Within DD-PBE0, the nitrogen-on-oxygen substitutional defect in InGaZnO₄ (amorphous, 3 K/ps cooling) (on the oxygen site formerly bound to gallium at 1.85 Å, zinc at 1.97 and 2.14 Å and indium at 2.21 Å) (remark: a learned potential made the glass; not checked against measurements, and a related check on crystals missed; a single hole may be bound too weakly; one site in one model) is found to have a (-1/0) defect level below the bottom of the conduction band of 1.37 eV and a (-1/0) defect level above the top of the valence band of 2.11 eV.